DFT results

orthorhombic ordered Ge₀.₂₅Si₀.₇₅O₂ (Cmmm), neutral missing O atom (site 2 of 3), 24-atom cell, from the pure elements by DFT-PBEsol → formation energy 5.3 eV
tetragonal CrN (I4/mmm), neutral missing Cr atom, 32-atom cell, Cr-rich by PET-OMat-S (machine-learned potential) → formation energy 0.9 eV